Formula; Case; Method; Remark; Energy change of the overall reaction per etched atom [eV]
HfF4(100) surface; reaction Hf* + 4 F* + 3 Hhfac(g) → Hf vacancy + HfF(hfac)3(g) + 3 HF(g) at a top Hf atom (originally bonded to 6 F), lateral cell area of 1.52 nm²; HSE06-D3(BJ)//r2SCAN+rVV10; r2SCAN+rVV10 missed its lab check on which materials etch; 2.77